DFT results

Within DFT (LDA), delta-tungsten mononitride (#187) (under uniaxial strain of +4.5% in the [0001] direction, other dimensions fixed) is found to have a density of states within about 0.2 eV of the Fermi level of 0.538 states/eV per atom, a mean Fermi velocity of 6.986 10⁵ m/s, an energy relative to the unstrained cell of 41.81 meV/atom and a uniaxial stress, positive in tension of 30.56 GPa.